Calculated properties

AlO (space group #44) by PBEsol -> hole mass (harmonic mean over directions) 1.387 m_e
MoW3Te8 (space group #44), (010) biaxial strain, ε = +1% by r2SCAN+rVV10 -> volume 26.2 Å³ per atom
Cu9Hg2Ge (space group #123) by HISS -> density of states within about 0.4 eV of the Fermi level 0.194 states/eV per atom
Ti2PtAl3 (space group Cmmm), +4.5% shear strain between [100] and [010] by PET-OMat-S (machine-learned potential) -> energy relative to the unstrained cell 9.101 meV/atom, shear stress 4.203 GPa